Simulation summary

| Crystal | Space group | Functional | Result |
|---|---|---|---|
| Ir2Ba2As2N | P-1 | r2SCAN | field gradient Vzz (Ir) -4.54 ×10²¹ V/m²; field gradient's asymmetry (Ir) 0.41 |
| AuLaSrSi3 | Fmmm | r2SCAN | field gradient Vzz (Au) 33.2 ×10²¹ V/m²; field gradient's asymmetry (Au) 0.04; quadrupole coupling size (Au) 439 MHz; highest NQR line (Au) 219 MHz |
| LaScTe2 | R3m | r2SCAN+rVV10 | field gradient Vzz (La) -2.12 ×10²¹ V/m²; field gradient's asymmetry (La) 0.00; quadrupole coupling size (La) 10.6 MHz; highest NQR line (La) 2.26 MHz |
| IrNiCrV | Pmmm | r2SCAN | field gradient Vzz (Ir) -4.98 ×10²¹ V/m²; field gradient's asymmetry (Ir) 0.48; quadrupole coupling size (Ir) 98.2 MHz; highest NQR line (Ir) 50.9 MHz |
| Y3Au2Zn | P4/mmm | r2SCAN | field gradient Vzz (Au) -3.62 ×10²¹ V/m²; field gradient's asymmetry (Au) 0.00; quadrupole coupling size (Au) 47.9 MHz; highest NQR line (Au) 24.0 MHz |
| InPt3B | R-3m | r2SCAN | field gradient Vzz (Pt) -23.9 ×10²¹ V/m²; field gradient's asymmetry (Pt) 0.66 |
| In2AuNa3 | Fd-3m | r2SCAN | field gradient Vzz (Au) -18.5 ×10²¹ V/m²; field gradient's asymmetry (Au) 0.00 |
| Ba2SrAs | R3m | r2SCAN+rVV10 | field gradient Vzz (Sr) 0.57 ×10²¹ V/m²; field gradient's asymmetry (Sr) 0.00; quadrupole coupling size (Sr) 4.19 MHz; highest NQR line (Sr) 0.698 MHz; field gradient Vzz (As) 3.75 ×10²¹ V/m²; field gradient's asymmetry (As) 0.00 |
| PdY4 | I-42d | r2SCAN | field gradient Vzz (Y) -4.78 ×10²¹ V/m²; field gradient's asymmetry (Y) 0.83 |
| HgRu2Lu3 | P4/mmm | r2SCAN | field gradient Vzz (Hg) -10.1 ×10²¹ V/m²; field gradient's asymmetry (Hg) 0.00 |
| FeB-type lanthanum monosilicide | Pnma | r2SCAN | field gradient Vzz (La) 6.79 ×10²¹ V/m²; field gradient's asymmetry (La) 0.02; quadrupole coupling size (La) 33.8 MHz; highest NQR line (La) 7.24 MHz; field gradient Vzz (Si) -3.26 ×10²¹ V/m²; field gradient's asymmetry (Si) 0.75 |
| OsCaBa2N4 | Pmmn | r2SCAN | field gradient Vzz (Os) -25.5 ×10²¹ V/m²; field gradient's asymmetry (Os) 0.17; quadrupole coupling size (Os) 531 MHz; highest NQR line (Os) 267 MHz |